Calculated properties

Q: What does DFT (LDA) give for the (110) surface plane of Mg<sub>5</sub>AgIn<sub>4</sub> (space group P4/mmm) (t<sub>film</sub> = 6.9 Å)?
A: The workfunction is 3.86 eV.

Task: estimate the HSE06+D3(BJ) result for a sheet of Hf2ZrTiTe8 (space group C2/m) (1 layer).
Answer: workfunction 4.78 eV

Q: What does r2SCAN-L give for the (010) surface plane of Ag<sub>2</sub>GaS<sub>3</sub> (space group Cc) (t<sub>film</sub> = 12.0 Å)?
A: The workfunction is 6.00 eV.

When Ti (P63/mmc) is measured, the work function is 4.1 eV (photoelectric).
Q: What does DFT-PBEsol give for the (10-11) surface plane of Ti (space group P6/mmm) (t<sub>film</sub> = 6.8 Å)?
A: The workfunction is 4.10 eV.